{"formula": "O-form P2O5", "xc": "evGW0@r²SCAN", "calculated smallest direct gap [eV]": 9.615}
{"formula": "cadmium zinc tin antimonide (CdZnSn2Sb4)", "sg": "I-4", "xc": "SevenNet-l3i5 (machine-learned potential)", "remark": "without LO-TO splitting", "highest optical phonon frequency at Γ [cm-1]": 164}